According to MN12-SX, AlGa₇TeSe₇ (P3m1) has a calculated VBM–CBM gap of 1.5 eV.
According to r²SCAN, YLa₆Se₈ (Fm-3m) has a ν (Hill average) of 0.268, a v_L (polycrystal) of 4.336 km/s, a transverse acoustic velocity v_T in polycrystalline form of 2.442 km/s and an elastic Debye temperature θ_D of 260.7 K.
According to PET-OMat-S (machine-learned potential), Bi₄Sn₄RbCs₃ (Cm) has a volume per atom of 45 A^3/atom.
At the LAK level, HfCdN₂ (I4₁/amd) shows a directionally averaged hole effective mass (harmonic mean) of 0.607 m₀.